Calculations on CGe2Mg3N6 (C2/m) with WC (remark: doubtful: it includes the strain energy of another functional's geometry) yield a MgCN2–MgGeN2 mixing energy (R-3m endmembers as reference) of 396.7 meV/atom.